We ran ωB97M-V//ωB97X-D3(BJ) on the gas-phase dissociative ionization e⁻ + InMe(nBu) → In(nBu)⁺ + CH3 + 2 e⁻ (remark: not checked against measurements) and found that its thermochemical threshold at 0 K is 8.04 eV.

When the gas-phase electron-impact dissociative ionization e + ReOF2 → ReOF⁺ + F + 2e is calculated with ωB97M-V//ωB97X-D3(BJ) (remark: not checked against measurements), the thermochemical threshold at 0 K is 14.72 eV.

When the gas-phase DEA reaction PtBr3 + e⁻ → PtBr2⁻ + Br is calculated with CCSD(T)//ωB97X-D3(BJ) (remark: not checked against measurements), the thermochemical threshold at 0 K is -2.10 eV.

When the reaction Ru(O2CH)3(g) + e⁻ → Ru(O2CH)2⁻(g) + O2CH(g) is calculated with PBE0-D3(BJ)//ωB97X-D3(BJ) (remark: not checked against measurements; a ground state's spin is unsure), the thermochemical threshold at 0 K is 1.89 eV.

We ran CCSD(T)//ωB97X-D3(BJ) on the gas-phase dissociative ionization e⁻ + SbOCl → SbO + Cl⁺ + 2 e⁻ (remark: not checked against measurements) and found that its thermochemical threshold at 0 K is 16.28 eV.

We ran ωB97M-V//ωB97X-D3(BJ) on the gas-phase electron-impact dissociative ionization e + RuO2Br2 → RuOBr2⁺ + O + 2e (remark: not checked against measurements) and found that its thermochemical threshold at 0 K is 13.14 eV.

We ran ωB97M-V//ωB97X-D3(BJ) on the gas-phase dissociative ionization e⁻ + WSCl3 → WSCl2 + Cl⁺ + 2 e⁻ (remark: not checked against measurements; a ground state's spin is unsure) and found that its thermochemical threshold at 0 K is 16.76 eV.

When the gas-phase dissociative electron attachment e⁻ + C4F10 → n-C4F9⁻ + F (parent molecule: decafluorobutane) is calculated with PBE0-D3(BJ)//ωB97X-D3(BJ) (remark: not checked against measurements), the thermochemical threshold at 0 K is 3.27 eV.

We ran CCSD(T)//ωB97X-D3(BJ) on the gas-phase dissociative ionization e⁻ + InMe(SH) → InMe⁺ + SH + 2 e⁻ (remark: not checked against measurements) and found that its thermochemical threshold at 0 K is 9.18 eV.

We ran ωB97M-V//ωB97X-D3(BJ) on the gas-phase dissociative electron attachment e⁻ + La(iPrCp)2 → La(iPrCp)⁻ + iPrCp (remark: not checked against measurements) and found that its thermochemical threshold at 0 K is 3.72 eV.

We ran PBE0-D3(BJ)//ωB97X-D3(BJ) on the gas-phase dissociative electron attachment e⁻ + RhI3 → RhI2 + I⁻ (remark: not checked against measurements; the double hybrid and the other functionals disagree; a ground state's spin is unsure) and found that its thermochemical threshold at 0 K is -1.42 eV.

When the gas-phase dissociative ionization e⁻ + InH2Et → InH2⁺ + C2H5 + 2 e⁻ is calculated with ωB97M-V//ωB97X-D3(BJ) (remark: not checked against measurements), the thermochemical threshold at 0 K is 9.17 eV.

When the gas-phase dissociative electron attachment e⁻ + [Al(NMe2)3]2 → Al(NMe2)3⁻ + Al(NMe2)3 is calculated with ωB97M-V//ωB97X-D3(BJ) (remark: not checked against measurements), the thermochemical threshold at 0 K is 2.41 eV.

We ran PBE0-D3(BJ)//ωB97X-D3(BJ) on the gas-phase dissociative ionization e⁻ + SiH2(py) → SiH2 + pyridine⁺ + 2 e⁻ (py: pyridine) (remark: not checked against measurements) and found that its thermochemical threshold at 0 K is 10.39 eV.

When the gas-phase dissociative electron attachment e⁻ + YHEt2 → YHEt + C2H5⁻ is calculated with r²SCAN-D4//ωB97X-D3(BJ) (remark: not checked against measurements), the thermochemical threshold at 0 K is 3.08 eV.

We ran ωB97M-V//ωB97X-D3(BJ) on the gas-phase dissociative ionization e⁻ + Mg(NEtMe)(OH) → Mg(OH)⁺ + NEtMe + 2 e⁻ (remark: not checked against measurements) and found that its thermochemical threshold at 0 K is 10.29 eV.

When the gas-phase dissociative electron attachment e⁻ + ZrEtCl → ZrEt + Cl⁻ is calculated with r²SCAN-D4//ωB97X-D3(BJ) (remark: not checked against measurements; a ground state's spin is unsure), the thermochemical threshold at 0 K is 1.91 eV.

We ran PBE0-D3(BJ)//ωB97X-D3(BJ) on the gas-phase ion-pair process e⁻ + Sb(NH2)2 → Sb(NH2)⁺ + NH2⁻ + e⁻ (remark: not checked against measurements) and found that its thermochemical threshold at 0 K is 9.38 eV.

We ran PBE0-D3(BJ)//ωB97X-D3(BJ) on the gas-phase ion-pair formation e⁻ + CCl2I → CCl2⁺ + I⁻ + e⁻ (remark: not checked against measurements) and found that its thermochemical threshold at 0 K is 7.87 eV.

We ran ωB97M-V//ωB97X-D3(BJ) on the gas-phase dissociative ionization e⁻ + SiH3(CH2tBu) → SiH3 + CH2tBu⁺ (rearranged) + 2 e⁻ (remark: not checked against measurements) and found that its thermochemical threshold at 0 K is 10.04 eV.

We ran CCSD(T)//ωB97X-D3(BJ) on the gas-phase ion-pair formation e⁻ + nOctSH → CH3CH2CH2CH2CH2CH2CH2⁺ (rearranged) + CH2SH⁻ + e⁻ (parent molecule: 1-octanethiol) (remark: not checked against measurements) and found that its thermochemical threshold at 0 K is 9.86 eV.

We ran r²SCAN-D4//ωB97X-D3(BJ) on the gas-phase ion-pair formation e⁻ + AlMe(SiH3) → Al(SiH3)⁺ + CH3⁻ + e⁻ (remark: not checked against measurements) and found that its thermochemical threshold at 0 K is 9.58 eV.

When the gas-phase dissociative ionization e⁻ + GeMe(OMe)3 → GeMe(OMe)2⁺ + OCH3 + 2 e⁻ is calculated with B2GP-PLYP-D3(BJ)//ωB97X-D3(BJ) (remark: not checked against measurements), the thermochemical threshold at 0 K is 10.52 eV.

When the NbOBr + Br⁺ + 2e⁻ channel in the electron ionization of gas-phase NbOBr2 is calculated with PBE0-D3(BJ)//ωB97X-D3(BJ) (remark: not checked against measurements), the thermochemical threshold at 0 K is 15.88 eV.